Calculations on monoclinic ordered AlAs₀.₁P₀.₇Sb₀.₂ [#6] with r2SCAN-L (remark: doubtful: it includes the strain energy of another functional's geometry) yield an enthalpy of mixing ΔH_mix from the R-3m end members Al₅As₄Sb and Al₅P₄Sb of 3.628 meV atom⁻¹.